DFT results

Crystal  Space group  Method  Shortest Ge–Ge distance [Å]  Shortest Hf–S distance [Å]
HfGeS  I4/mmm  r2SCAN meta-GGA  2.56  2.70